First-principles data

| Crystal | Symmetry | System | Functional | Remark | Total magnetization of the cell [μ_B] | Largest single-site spin moment (m$_{max}$) [μ_B] |
|---|---|---|---|---|---|---|
| BN | P-6m2 | C substituting for N (site 1 of 2), 12.5% C | DFT (LDA) | - | 0.919 | 0.358 |
| LaYO3 | P3m1 | Ca substituting for Y, 16.7% Ca | DFT-PBEsol | doubtful | 0.000 | 0.000 |
| AgAlS2 | P3m1 | P substituting for S (6-fold site), 5.56% P | DFT-PBEsol | doubtful: the moment doesn't fit the electron count, so bands are partly filled on this k-mesh | 0.777 | 0.108 |
| SrSiO3 | Pm-3m | Sb substituting for Si, 1 in 8 | WC | doubtful | 0.481 | 0.082 |
| ordered In$_{0.6}$Al$_{0.4}$As$_{0.4}$Sb$_{0.6}$ | Cm, no. 8 | neutral Sb$_\text{In}$ defect (next to 1 As and 3 Sb), 30-atom supercell | DFT-PBE | doubtful | 0.223 | 0.041 |
| bismuth oxyselenide | I4/mmm, no. 139 | Sb$_\text{Se}$ defect, substitution level 1/5 | WC | doubtful: the moment doesn't fit the electron count, so bands are partly filled on this k-mesh | 0.804 | 0.184 |
| calcite calcium carbonate | R-3c, no. 167 | Cu$_\text{Ca}$ defect, with 16.7% copper | PBE+U | - | 1 | 0.728 |
| VZrS$_{4}$ | P-6m2, no. 187 | P$_\text{S}$ defect (next to 3 Zr), +1% (0001) epitaxial strain, dopant fraction 1/16 | hybrid DFT (HSE06) | - | 4.876 | 1.213 |